Calculated properties

compound  symmetry  case  method  remark  result
dimerized Ge(100) (2×1) fully covered by OH/H pairs, one per dimer, with the OH groups in line along one side of the row  -  adsorbed product of the step O-H* + SiH2(NEt2)2 → O-SiH2(NEt2)* + HNEt2, coverage 0.78 per nm²  r2SCAN on r2SCAN+rVV10 geometries  the product may have lower forms  vacuum-level shift upon adsorption (vs. the adsorbate-free surface) -0.30 eV
α-cristobalite SiO2(101) surface with 4.9 single silanol groups per nm²  -  band of the rock of CH3 bonded to Si (mixed with the symmetric Si-C stretch of CH3 bonded to Si; Si-O stretch of O bonded to C and Si; the 2nd highest in wavenumber of 3 such; 2 modes per cell) at the reacting site after the step O-H* + SiMe3(OMe) → O-SiMe2(OMe)* + CH4, 1.6 nm² cell  r2SCAN+rVV10  the product may have lower forms  band composition (share of the assigned motion) 47 %
zincblende GaP  -  v_P-Mg_Ga complex, charge +1, spin 1/2, about C3v symmetry, nucleus: Ga with 3 P at 2.32 Å, with the most spin, mean of 3 alike  r2SCAN on HSE06 geometries  this charge is never the stable one  Voronoi spin population of the atom 0.176 electrons
Ta2C  P-3m1  interstitial Fe  optB86b-vdW on r2SCAN geometries  -  atomic magnetic moment of iron 0.93 Bohr magnetons
hydrogen-terminated silicon (110) with one Si-H bond per top-layer atom  -  etch step (*Si)(*SiH)2Si(NH2) + H2O(g) → (*Si)(*SiH)Si(NH2)(OH) + *SiH2 (H2O breaking the Si-Si chain bond), 1.25 nm² cell  transition-state theory on rev-vdW-DF2//r2SCAN+rVV10  r2SCAN+rVV10 missed its lab check on barriers  common logarithm of the rate in s⁻¹ per empty site for crossing the barrier from the gas at 1 Torr and 25 °C -27.7; common logarithm of the rate in s⁻¹ per empty site for crossing the barrier from the gas at 1 Torr and 250 °C -15.1; common logarithm of the rate in s⁻¹ per empty site for crossing the barrier from the gas at 1 Torr and 600 °C -8.2; log10(k/s⁻¹) for barrier crossing from the adsorbed state at 25 °C -22.5; log10(k/s⁻¹) for barrier crossing from the adsorbed state at 250 °C -8.3
Re-substituted β-Ga2O3 (C2/m, Re on Ga sites, Re/(Re+Ga) = 8.33 at.%, 3.2×10²¹ cm⁻³)  -  periodic array of neutral dopants, site beside 6 O, at the undoped r2SCAN lattice, no spin-orbit coupling  HSE06 on r2SCAN geometries  this method missed its lab check; other states lie between the host-like edges  computed change in the gap between the host-like VBM and CBM on doping 0.311 eV
Ta2AlC  P63/mmc  Mg_Al center  optB86b-vdW on r2SCAN geometries  not checked against measurements  solution energy of Mg relative to bulk Mg and bulk Al 0.92 eV
a Ga vacancy near the interface of SiO2 on the polar faces of GaN  -  1.2 Å into the GaN from interface 2, the N face, (000-1), of GaN against SiO2, at a site bonded to 4 N, Fermi level at the VBM of GaN, against α-Ga  HISS  one site in one model; includes a wider rearrangement of the stack; not converged with the cell's size; a hybrid's energy for a metal is a doubtful reference; not checked against measurements  defect formation energy in charge state +4 1.03 eV; defect formation energy in charge state +3 0.80 eV; defect formation energy in charge state +2 2.01 eV; defect formation energy in charge state +1 3.97 eV; defect formation energy in charge state 0 5.76 eV
amorphous In-Ga-Zn oxide (In:Ga:Zn = 1:1:2)  -  Zn atom (bonded to 4 O at 1.90 to 2.13 Å), defect-free, quenched sample 8  DFT (r2SCAN)  such values missed their lab check; a learned potential made the glass  ⁶⁷Zn quadrupolar coupling constant C_Q 30.0 MHz; electric field gradient asymmetry parameter 0.59
NiAl  Pm-3m  randomly placed Zn atoms on Al sites, 11.8 per 100 lattice sites, or 24% of the Al sites  DFT (PBEsol)  -  calculated density 6.75 g/cc; ΔV/V0 vs. the defect-free crystal with equal site count (uncertainty ≥ 0.5 percentage points) -0.1 %
amorphous In-Zn oxide (In:Zn = 5:1)  -  O atom (bonded to 4 In; 3.91 Å from the defect) at interstitial H (charge -1; as a hydroxyl; nearest metals In at 2.5 Å, In at 2.5 Å, In at 2.6 Å, In at 2.9 Å and In at 2.9 Å)  DFT (r2SCAN)  such values missed their lab check; a learned potential made the glass; the structure isn't a minimum in HSE06; it may ionize in a larger cell; metals trap two of the electrons, and in HSE06 such forms are almost never as stable as charge +1; includes a lasting rearrangement of the glass  ¹⁷O C_Q 2.42 MHz; electric field gradient asymmetry parameter 0.84
Os  P63/mmc  lithium impurity atoms dissolved  DFT (r2SCAN)  this method missed its lab check on differences between solutes  activation energy for vacancy-mediated diffusion at equilibrium, referenced to the most stable site 5.84 eV
polar o-ZrO2 co-doped on the cation sublattice with Si (3.12%) and Ce (3.12%)  -  stress-free, one quasi-random Zr30SiCeO64 cell, single domain, axis 1 the long one and 3 along the polarization as counted from fluorite  DFT (PBEsol)  not checked against measurements  effective thin-film piezoelectric constant d33,f, clamped in plane, along c -4.78 pm/V
added nitrogen atom in amorphous Ta50Si20N30  -  mean over cells, without zero-point energy  DFT (r2SCAN)  not checked against measurements; the glass itself settled at a site, which makes this unsure; exchange with the host's own atoms wasn't searched, and may be easier; for H in metallic glasses such barriers are mostly above the measured ones; a learned potential made the glass  activation energy for diffusion 2.27 eV
clean Ir(111) surface  -  band of the bend of CH bonded to two C and Ir (the 5th highest in wavenumber of 5 such; 3 modes per cell) at the reacting site after the step RuCp2 → Ru(C5H5)* + C5H5*, 1.0 nm² cell  r2SCAN+rVV10  not checked against measurements; the product may have lower forms  integrated IR absorption intensity per cell, polarised along the surface normal 4.1 km/mol
Y-substituted polar orthorhombic HfO2 with Y on 12.5% of cation sites and 3.12% of the O sites vacant to compensate it  -  (001) film at -2% biaxial strain, one quasi-random Hf28Y4O62 cell  r2SCAN+rVV10  -  theoretical density 9.988 g/cc; effective polar-mode frequency 305 cm^-1